First-principles data

Q: What does r2SCAN meta-GGA give for bismuth scandium indium oxide (BiScIn2O6) (R3, rhombohedral)?
A: The bulk modulus divided by modulus of rigidity is 2.72, the longitudinal sound velocity v_L is 5.69 km/s, the v_t is 2.83 km/s, the average sound speed v_avg is 3.17 km/s, the T_D is 399 K and the amorphous limit of the lattice thermal conductivity is 1.1 W/m-K.